Simulation summary

compound & symmetry & theory & wavenumber of the most intense Raman band [cm-1] \\
\hline
SrAl12O19 & P63mc & r2SCAN meta-GGA & 191 \\